First-principles data

[r2SCAN+U] CsBe2MoF8 (No. 148): distance to the next valence band of its spin = 0.14 eV, distance to the valence top of the other spin = 2.01 eV
[r2SCAN+rVV10] Tl2PaBr4Cl2 (No. 12): distance to the next valence band of its spin = 2.43 eV, distance to the valence top of the other spin = 2.48 eV
[r2SCAN+U] wilhelmkleinite (ZnFe2(AsO4)2(OH)2): distance to the next valence band of its spin = 0.00 eV
[r2SCAN] AgZn2WO6 (No. 1): distance to the next valence band of its spin = 0.66 eV
[r2SCAN+U] SrCo4O8 (C2/m): distance to the next valence band of its spin = 0.10 eV
[r2SCAN+rVV10] K3CrS3 (No. 12): distance to the next valence band of its spin = 0.05 eV
[r2SCAN] Cu10Mn2Fe3Sn5S20 (I222): distance to the next valence band of its spin = 0.00 eV
[r2SCAN+rVV10] Rb2Ho2PaSe6 (No. 12): distance to the next valence band of its spin = 1.79 eV, distance to the valence top of the other spin = 1.70 eV
[r2SCAN+U+rVV10] CsTl2MoCl8 (No. 10): distance to the next valence band of its spin = 0.30 eV
[r2SCAN+U] RbBa2Ni2F11 (No. 139): distance to the next valence band of its spin = 0.05 eV
[r2SCAN+U+rVV10] Ti3SBr6Cl (P3m1): distance to the next valence band of its spin = 0.02 eV
[r2SCAN+rVV10] TlAgScBr6 (No. 5): distance to the next valence band of its spin = 0.08 eV